First-principles data

Sr10Ge6F (space group I-42m); r²SCAN; nearest-neighbour Sr–F distance 2.50 Å; minimum Ge–Ge interatomic distance 2.57 Å; nearest-neighbour Sr–Ge distance 3.27 Å
Ge2 Sc6 Se1 Te3 (space group C2/m); r²SCAN; mean imaginary part of the interband dielectric function from 800 to 2500 nm 7.1
B4 Ta1 V1 (space group Immm); r²SCAN; lightness (L*) 84; a* coordinate in CIELAB color space 0.00; b* value 14; CIE 1976 a,b chroma 14
C1 Ge1 Ti1 V1 (space group P63mc); r²SCAN; free-carrier plasma energy without interband screening 4.37 eV; lowest unscreened intraband plasma energy over electric-field directions 3.74 eV; position of the lowest plasmon resonance 18.56 eV; percentage of solar radiation absorbed by an opaque slab 46 %; daylight transmittance of a 10 nm film 24 %; spectral extent of optical hyperbolicity 0.00 eV